Calculated properties

| Compound | Symmetry | Functional | Result |
|---|---|---|---|
| CoYB2 | Pnma | DFT-r2SCAN | mean Bader basin volume V_Bader of Y 13.3 Å³; mean Bader basin volume V_Bader of Co 12.9 Å³; mean Bader basin volume V_Bader of B 9.9 Å³ |
| Cu3Pd4Ta | I4/mmm | DFT-r2SCAN | mean Bader basin volume V_Bader of Ta 12.6 Å³; mean Bader basin volume V_Bader of Pd 16.0 Å³; mean Bader basin volume V_Bader of Cu 11.7 Å³ |
| TcAgCsF6 | P-31c | DFT-r2SCAN | mean Bader basin volume V_Bader of Cs 38.0 Å³; mean Bader basin volume V_Bader of Ag 22.0 Å³; mean Bader basin volume V_Bader of Tc 10.5 Å³; mean Bader basin volume V_Bader of F 16.5 Å³ |
| VOF2 (vanadyl difluoride) | P1 | r2SCAN+U | mean Bader basin volume V_Bader of V 7.1 Å³; mean Bader basin volume V_Bader of O 15.0 Å³; mean Bader basin volume V_Bader of F 13.8 Å³ |